First-principles data

GGA-PBEsol run on Na₅InGe₂ (P2₁/m), +0.8% uniaxial strain along [100] finished: a-axis lattice constant = 5.804 Å, length of lattice vector b = 9.287 Å, lattice parameter c = 8.270 Å, density = 2.813 g cm⁻³, mean distance to the closest neighbouring atom = 2.865 Å, minimum distance from In to its nearest neighbors = 2.524 Å
GGA-PBE run on CaMn₂As₂ (P3̄m1), -1% biaxial strain in the (0001) plane (remark: doubtful) finished: near-Fermi-level density of states (DOS, window half-width ≈ 0.2 eV) = 0.301 states/eV per atom
SevenNet-0 (machine-learned potential) run on Ge₂ZrTiO₆ (P4mm) finished: softest optical mode frequency at q = 0 (negative if unstable) = -181.8 cm⁻¹
rigid-ion Morse (force field) run on CaZnO₂ (C2/m) (remark: without LO-TO splitting) finished: maximum zone-center phonon frequency (no LO-TO splitting) = 642 cm⁻¹
GGA-PBE run on BaFe₂PBi (I4mm) finished: near-Fermi-level density of states (DOS, window half-width ≈ 0.2 eV) = 0.792 states/eV per atom, spin polarization around the Fermi energy = -35.50 %, largest atomic spin magnetic moment = 0.365 Bohr magnetons
GGA-PBEsol run on ordered Hf₀.₇₅Ti₀.₂₅O₂ (Immm), +3% uniaxial strain along [100] (remark: doubtful) finished: energy relative to the unstrained structure = 12.00 meV atom⁻¹
GGA-PBE run on Y3Ni3Sb4 (I-43d) finished: largest atomic spin magnetic moment = 0.000 Bohr magnetons
GGA-PBE run on AuAl (R-3m) finished: mean atomic volume = 17.5 Å³/atom
rev-vdW-DF2 run on SnSi3C2Ge2 (P3m1) finished: near-Fermi-level density of states (DOS, window half-width ≈ 0.2 eV) = 0.184 states/eV per atom
GGA-PBEsol run on ordered NiSe₀.₅S₀.₅ (P6̄m2) finished: softest optical mode frequency at q = 0 (negative if unstable) = 98.06 cm⁻¹
GFN1-xTB (tight binding) run on AlB₃N₄ (Imm2), at 0.5 GPa (remark: doubtful: it relaxed to a cell whose proportions differ from the given one's by over 8%) finished: electron effective mass m* = 1.37 mₑ
GGA-PBEsol run on CaZn₂P₂ (P3̄m1), -1.5% biaxial strain in the (11-20) plane (remark: without LO-TO splitting) finished: maximum zone-center phonon frequency (no LO-TO splitting) = 309 cm⁻¹
PET-OMAD-S (machine-learned potential) run on Tl₆NbAsSe₈ (P4̄3m), -1% biaxial strain in the (001) plane finished: energy relative to the unstrained structure = 0.786 meV atom⁻¹, direction-averaged in-plane stress σip (positive for tension) = -0.436 GPa
PBEsol+D3 run on B1 cesium fluoride, +2% biaxial strain in the (001) plane finished: computed Eg = 5.26 eV [experiment: unstrained CsF (Fm-3m): band gap = 10.0 eV]
Stillinger-Weber (force field) run on ordered ZnS₀.₅Se₀.₅ (P3m1), P3m1 order with 25% unlike pairs finished: mean atomic volume = 21.3 Å³/atom
GGA-PBE run on HfNbCN (R3m) finished: mean atomic volume = 11.6 Å³/atom